DFT results

## NdPtAl3 (I4mm)
PBEsol results
cell volume per atom: 19.5 A^3/atom